compound  symmetry  theory  remark  formation enthalpy [eV/atom]  lab value
Al4 In2 N5 P1  P3m1, trigonal  MACE-MPA-0 (machine-learned potential)  -  -0.72  -
NaH2PO4  Fdd2  HSE  -  -1.90  NaH2PO4 (P21/c): formation enthalpy = -1536.8 kJ/mol, or -1.991 eV/atom (298 K)
Al3 Fe2 Rh1 Ta3  P-62m, hexagonal  optPBE-vdW  -  -0.40  -
Hg2 Pb2 S1 Se3  R3m, rhombohedral  GGA-PBEsol  -  -0.22  -
Mg1 Pb2 S4 Sn1  Pmm2, orthorhombic  DFT-LDA  doubtful: it includes the strain energy of another functional's geometry  -0.77  -
Cr3 N4 Nb4 W1  Amm2, orthorhombic  r²SCAN  -  -0.82  -
GaSeS  Pmna  GGA-PBEsol  doubtful: it relaxed to a cell whose proportions differ from the given one's by over 8%  -0.47  -
Ge1 In2 N4 Zn1  I-42m, tetragonal  MACE-MPA-0+D3(BJ) (machine-learned potential)  -  -0.15  -
Al5 Co2 Ir2 Rh1  C2/m, monoclinic  GGA-PBEsol  -  -0.81  -
O5 Sc2 Sr2  P4/mmm, tetragonal  SevenNet-0 (machine-learned potential)  -  -3.19  -
Cu5InF8  C2/m  PET-MAD-S 1.6 (machine-learned potential)  doubtful: it relaxed to a cell whose proportions differ from the given one's by over 8%  -1.53  -
Al2 Cu3 Nb2 Rh1  P3m1, trigonal  DFT-LDA  doubtful: it includes the strain energy of another functional's geometry  -0.24  -